Computed values

Crystal; System; Method; DOS within ~0.4 eV of EF [states/eV per atom]
C15 LuRh2; Pt substitutional on Rh (Pt_Rh), 1-in-16 replacement; HSE; 0.542